According to r²SCAN+rVV10, a substitutional tungsten impurity at the calcium site (W_Ca) in Bi4CaTi3 (space group Fmmm, orthorhombic) (1 in 4) has a N(E) within ~0.4 eV of EF of 0.498 states/eV per atom.
At the MACE-MPA-0 (machine-learned potential) level, Se4Sr5Te (space group I4/m, tetragonal) shows an elastic tensor component C44 of 20.59 GPa, a Hill-averaged Poisson ratio of 0.226, a polycrystalline longitudinal sound velocity of 4.040 km s⁻¹, a transverse elastic wave velocity in the polycrystal of 2.404 km s⁻¹ and a Debye characteristic temperature from elastic data of 248.2 K.
According to rev-vdW-DF2, a substitutional bismuth impurity at the lead site (Bi_Pb) (site 1 of 2) in O4Pb3 (space group Pbam, orthorhombic) (1 in 12) (remark: doubtful: it includes the strain energy of another functional's geometry) has a substitutional energy of 0.15 eV.
According to PBEsol+D3(BJ), CuS2Zn (space group P-4m2, tetragonal) (remark: doubtful: the cell and its end members may not have kept one structure) has a ΔE_mix vs. F-43m ZnS and F-43m CuS of 49.52 meV atom⁻¹.
At the HSE level, the (010) AsBi3Te3 surface (space group P2_1/m, monoclinic) (8.6 Å film) shows an ionization energy of 4.94 eV.
According to r²SCAN, CoSb2-type IrN2 has a unit-cell edge length a of 4.855 Å, a lattice constant b of 4.914 Å, a c of 4.894 Å, a crystallographic density Dx of 13.17 g/cc, an average nearest-neighbor distance of 1.630 Å and a β angle of the conventional unit cell of 108.0 °.
At the r²SCAN+D3(BJ) level, a substitutional phosphorus impurity at the tellurium site (P_Te) (next to 3 Hf) in Hf2Se4TaTe2 (space group P3m1, trigonal) (1 in 8) shows a N(E) within ~0.4 eV of EF of 0.309 states/eV per atom.
According to GGA-PBEsol, a (100) slab of AgCu7 (about 7 Å thick) has a unit-cell edge length a of 3.654 Å, a lattice constant b of 14.39 Å, an average nearest-neighbor distance of 2.485 Å and a geometric thickness (center to center of the outermost atoms) of 5.878 Å.
According to HSE, the (100) BaO2Zn surface (space group Pnma, orthorhombic) (14.9 Å film) has a calculated bandgap of 2.29 eV.
According to HSE, the (001) Ge2Sn surface (space group C2/m, monoclinic) (8.2 Å film, hydrogen-capped) has a calculated bandgap of 1.03 eV.
According to vdW-DF2, Ga4SSe3 (space group Cm, monoclinic) (remark: doubtful: it includes the strain energy of another functional's geometry) has an E_form of -0.57 eV/atom.
At the HSE level, a neutral aluminum vacancy (V_Al) (site 7 of 7) in Al7As2Sb5 (space group Cm, monoclinic) (42-atom cell) (remark: doubtful) shows a total spin magnetic moment of the cell of 0.500 μ_B and a maximum atom-resolved spin moment of 0.214 μ_B.
According to HSE, AlC3RuTi5 (space group R3m, rhombohedral) has a N(E) within ~0.4 eV of EF of 0.353 states/eV per atom.
At the r²SCAN level, Al4Co5Ta (space group P4/mmm, tetragonal) shows a cell volume per atom of 11.7 A^3/atom.
At the PBEsol+D3(BJ) level, a neutral magnesium vacancy (V_Mg) (site 2 of 2) in CdMg2O6Te (space group R3, rhombohedral) (40-atom cell) shows a calculated maximum gap around the Fermi energy of 2.054 eV and a calculated E_LUMO − E_HOMO of 0.000 eV.
According to GGA-PBEsol, AlCu4Sc5 (space group P4/mmm, tetragonal) has an elastic tensor component C33 of 132.2 GPa, an elastic tensor component C44 of 60.36 GPa, a Hill-averaged Poisson ratio of 0.288, a polycrystalline longitudinal sound velocity of 5.622 km s⁻¹, a transverse elastic wave velocity in the polycrystal of 3.069 km s⁻¹ and a Debye characteristic temperature from elastic data of 396.2 K.